Simulation summary

Q: What does CCSD(T) at the basis limit give for the H$_{3}$Si–OSiF$_{3}$ molecular system?
A: The Si-O bond energy is 5.968 eV, the reaction energy with an F atom is -0.563 eV and the reaction energy with a CF radical is -1.009 eV.

Task: estimate the CCSD(T) at the basis limit result for (HO)3Si-OH.
Answer: Si-O bond energy 6.005 eV, reaction energy with an F atom -1.186 eV and reaction energy with a CF radical -2.212 eV